First-principles data

Q: What does optB88-vdW//rev-vdW-DF2 give for AlBr* on Al-terminated Al3Ti(110) (remark: the same calculation in rev-vdW-DF2 missed its lab check)?
A: The E_ad (negative = bound) is -2.02 eV and the formation energy referenced to solid Al and gas-phase HBr and H2 is -1.83 eV.